Relaxed structures from a DFT study of these cases:
- atomic C on the Ni-terminated δ-Ni2Si(100) surface; axes b < a < c, 1.9 C atoms/nm²
- subsurface interstitial C under the Ni-terminated δ-Ni2Si(100) surface; axes b < a < c, 1.9 C atoms/nm²
- inward diffusion of C at the Ni-terminated δ-Ni2Si(100) surface; axes b < a < c, 1.9 C atoms/nm²
- outward diffusion of C at the Ni-terminated δ-Ni2Si(100) surface; axes b < a < c, 1.9 C atoms/nm²
- the transition state for diffusion of C into the Ni-terminated δ-Ni2Si(100) surface; axes b < a < c, 1.9 C atoms/nm²

They can include metastable forms, forms that only their symmetry keeps from distorting, and reference structures, such as a clean host or a free molecule. Many lattices were held, and may come from another functional. Learned potentials proposed many of the starting structures, and made any amorphous part.

A slab (1 C, 40 Ni and 20 Si atoms), relaxed in rev-vdW-DF2 with the first 24 atoms held:
61
Lattice="7.9554 0 0 -3.4654 6.5672 0 0 0 25.6" pbc="T T F"
Ni 0.833 1.489 5.5
Ni -0.9 4.773 5.5
Ni 3.056 2.662 6.145
Ni 1.323 5.945 6.145
Si 6.811 0.446 6.372
Si 5.078 3.729 6.372
Si 2.833 0.446 6.732
Si 1.101 3.729 6.732
Ni -0.922 2.662 6.958
Ni -2.655 5.945 6.958
Ni 4.811 1.489 7.603
Ni 3.078 4.773 7.603
Ni 1.412 1.794 8.006
Ni -0.321 5.078 8.006
Ni 7.145 0.622 8.652
Ni 5.412 3.905 8.652
Si 3.39 2.838 8.878
Si 1.657 6.122 8.878
Si -0.588 2.838 9.238
Si -2.321 6.122 9.238
Ni 3.167 0.622 9.464
Ni 1.434 3.905 9.464
Ni 5.39 1.794 10.109
Ni 3.657 5.078 10.109
Ni 0.796 1.469 10.526
Ni -0.927 4.758 10.54
Ni 1.298 5.933 11.104
Ni 3.05 2.66 11.162
Si 6.796 0.438 11.438
Si 5.064 3.722 11.418
Si 2.814 0.432 11.737
Si 1.077 3.723 11.737
Ni -0.936 2.664 12.047
Ni -2.661 5.934 12.047
Ni 4.828 1.381 12.593
Ni 2.998 4.85 12.593
Ni 1.337 1.756 12.958
Ni -0.348 5.065 13.037
Si 3.425 2.859 13.728
Ni 5.457 3.93 13.684
Ni 7.193 0.648 13.751
Si 1.506 6.043 14.091
Ni 3.103 0.684 14.36
Si -0.601 2.862 14.389
Ni 1.448 3.82 14.359
Si -2.309 6.1 14.39
Ni 5.351 1.849 15.053
Ni 3.679 5.018 15.053
C 6.164 0.105 15.339
Ni 1.033 1.597 15.509
Ni -0.616 4.925 15.649
Ni 3.152 2.715 15.978
Si 5.201 3.796 16.632
Si 2.901 0.567 16.741
Si 1.236 3.721 16.741
Ni -0.819 2.607 16.764
Ni -2.644 6.065 16.764
Si 6.55 0.311 17.16
Ni 4.78 1.713 17.512
Ni 3.244 4.625 17.512
Ni 1 5.778 17.621
